Sn(NMe2)4 adsorbed on fluorinated monoclinic HfO2(-111), with 18.3 F per nm², molecular adsorption, coverage 0.76 nm⁻² | r2SCAN+rVV10 (remark: the surface is metastable, as it has a lower form; a bond of the surface opens) | E_def,surf: 2.57 eV | adsorbate distortion energy: 0.79 eV | interaction energy between the distorted adsorbate and distorted surface: -5.74 eV | non-local dispersion part of the adsorption energy: -0.48 eV
Ge, vacancy–H defect pair (Vac_Ge–H_i), net magnetization 1 μB (q = -2), 0 μB (q = -3) | r²SCAN (remark: less sure for a partly filled level; one charge would lose its carrier to a band; depends on the cell's size; such barriers missed their lab check, and real ones can be far lower) | classical electron capture barrier at charge -2 from the configuration coordinate diagram: 0.05 eV | Marcus barrier for electron capture in charge state -2: 0.05 eV
low-density amorphous InGaZnO4 (5.24 g/cm³), O atom (bonded to 2 In and 2 Zn; 3.68 Å from the defect) at an O vacancy holding one H (charge +1; as H on metal; the missing O was bonded to 1 In, 1 Ga and 1 Zn; nearest metals Ga at 1.5 Å, Zn at 2.4 Å, In at 3.3 Å, Zn at 3.4 Å and Zn at 3.4 Å) | LAK on r2SCAN geometries (remark: such values missed their lab check; a learned potential made the glass) | ¹⁷O quadrupolar coupling constant C_Q: 2.40 MHz
amorphous SiO2 with 4.1 OH per nm², reaction O-H* + Ru(EtCp)(dmpd) → O-Ru(EtCp)* + Hdmpd (Ru(EtCp)(dmpd) = (2,4-dimethylpentadienyl)(ethylcyclopentadienyl)ruthenium) at a full inhibitor layer of (dimethylamino)trimethylsilane (bound by SiMe3(NMe2) + H* → SiC3H9* + C2H7N; 2.8 per nm²), 1.45 nm² cell | optB88-vdW//r2SCAN+rVV10 (remark: not checked against measurements; from a constrained structure, not a true saddle; one patch of a glass that a learned potential made; the slab has a lower form) | transition-state level, with the zero of energy at the separated reactants: 1.84 eV | activation energy from the adsorbed state: 2.63 eV | change in transition-state energy on inhibition, inhibited minus uninhibited, most favourable site on each surface: 2.67 eV
gas-phase electron-impact dissociative ionization Ga(O)H + e⁻ → H⁺ + GaO + 2e⁻ | CCSD(T)//ωB97X-D3(BJ) (remark: not checked against measurements) | thermochemical threshold at 0 K: 16.68 eV
the reaction CH2C(O)O* → CHC(O)O* + H* on Rh(111) | r2SCAN+rVV10//rev-vdW-DF2 (remark: the same calculation in rev-vdW-DF2 missed its lab check; the slab's lower magnetic state isn't used) | forward barrier Ea,fwd, referenced to the adsorbed reactant: 0.92 eV
MgO, substitutional Cl impurity at the O site, charge +1, atom: O with 6 Mg at 1.94 to 2.13 Å, 4.3 Å from the defect | HSE06 ΔSCF on r2SCAN geometries (remark: such values missed their lab check) | O 1s BE shift vs. pristine crystal: 0.53 eV
the reaction NH3* + F* → NH2* + HF* on N-terminated ε-TaN(10-11) | harmonic transition-state theory on RPBE//rev-vdW-DF2 (remark: the saddle has no imaginary mode on a rigid slab; a reactant or product has no intact minimum) | common logarithm of the rate constant of the forward reaction in s⁻¹ per site, at 200 °C and unit coverages: -9.7 | common logarithm of the rate constant of the forward reaction in s⁻¹ per site, at 300 °C and unit coverages: -5.9 | common logarithm of the rate constant of the forward reaction in s⁻¹ per site, at 400 °C and unit coverages: -3.2